First-principles data

Formula	Symmetry	Theory	Screening parameter μ [Å⁻¹]
zincblende CdTe	-	a fit to the RPA's screening (on r2SCAN's bands)	1.12
CaSi2O5	P-1	a fit to the RPA's screening (on r2SCAN's bands)	1.49
rock-salt CaO	Fm-3m	a fit to the RPA's screening (on r2SCAN's bands)	1.44
InRb2Te2	P21/c	a fit to the RPA's screening (on r2SCAN's bands)	1.06
HfCa2O4	C2/m	a fit to the RPA's screening (on r2SCAN's bands)	1.36
Al2SeS2	I41md	a fit to the RPA's screening (on r2SCAN's bands)	1.20
WZr3N6	Cmc21	a fit to the RPA's screening (on r2SCAN's bands)	1.44
MgCd2Se3	Imm2	a fit to the RPA's screening (on r2SCAN's bands)	1.16